Calculated properties

Crystal & Case & Functional & d_Ti-O (new bond, final state) [Å] \\
\hline
hydroxylated anatase TiO2(001) with 4.7 terminal OH/nm² & reaction O-H* + TiCp(OMe)3 → O-Ti(C5H5)(OMe)2* + MeOH (first ligand exchange), 1.28 nm² surface cell & r²SCAN+rVV10 & 1.98 \\